## 4H-SiC (P63mc) with Tl on 2.78% of the Si sites (1.3×10²¹ cm⁻³), periodic array of neutral dopants, site beside 4 C (hexagonal), at the undoped r2SCAN lattice, site symmetry 3m, no spin-orbit coupling
LAK on r²SCAN geometries results
remark: not checked against measurements; another form is close in energy, and other methods may prefer it
ΔE$_{CBM}$ (doped minus undoped, host cores aligned): 0.101 eV
spectral weight P$_{Km}$(k) of the conduction band edge state: 95 %
thallium character of the conduction band edge: 1.4 %
minority-spin CBM minus majority-spin CBM: 0.008 eV

## 2H-MoSe2 (P63/mmc) with Hf on 4.17% of the Mo sites (6.7×10²⁰ cm⁻³), bulk layered crystal, periodic array of neutral dopants, at the undoped r2SCAN+rVV10 lattice, no spin-orbit coupling
HSE06 on r²SCAN+rVV10 geometries results
remark: not checked against measurements; its carriers are neither clearly free nor bound
ΔE$_{CBM}$ (doped minus undoped, host cores aligned): 0.047 eV
spectral weight P$_{Km}$(k) of the conduction band edge state: 96 %
hafnium character of the conduction band edge: 0.3 %

## ZnO (P63mc) with Mn on 2.78% of the Zn sites (1.2×10²¹ cm⁻³), periodic array of neutral dopants, at the undoped r2SCAN lattice, no spin-orbit coupling
TASK on r²SCAN geometries results
remark: not checked against measurements
ΔE$_{CBM}$ (doped minus undoped, host cores aligned): 0.032 eV
spectral weight P$_{Km}$(k) of the conduction band edge state: 99 %
manganese character of the conduction band edge: 1.0 %
minority-spin CBM minus majority-spin CBM: 0.069 eV

## γ-InSe (R3m) with N on 2% of the Se sites (3.4×10²⁰ cm⁻³), bulk layered crystal, periodic array of neutral dopants, site beside 3 In (in its layer's lower half, along z), at the undoped r2SCAN+rVV10 lattice, site symmetry 3m, no spin-orbit coupling
r²SCAN on r²SCAN+rVV10 geometries results
remark: not checked against measurements; another form is close in energy, and other methods may prefer it; its carriers are neither clearly free nor bound
ΔE$_{CBM}$ (doped minus undoped, host cores aligned): -0.036 eV
spectral weight P$_{Km}$(k) of the conduction band edge state: 98 %
nitrogen character of the conduction band edge: 0.8 %
minority-spin CBM minus majority-spin CBM: 0.016 eV